According to r2SCAN, S substituting for P (next to 4 Mo and 2 Ti) in TiMoP2 (Imm2) (1 in 18) has a D(E) averaged from about 0.4 eV below to about 0.4 eV above E_F of 0.300 states/eV per atom.

At the r2SCAN level, the neutral Cu_i defect in zinc blende BiGa (No. 216) (supercell size: 32 atoms) shows a D(E) averaged from about 0.4 eV below to about 0.4 eV above E_F of 0.123 states/eV per atom.